{"formula": "Zn7Pt(O2)8", "sg": "R-3", "xc": "r2SCAN", "average volume per atom [Å³ per atom]": 9.9}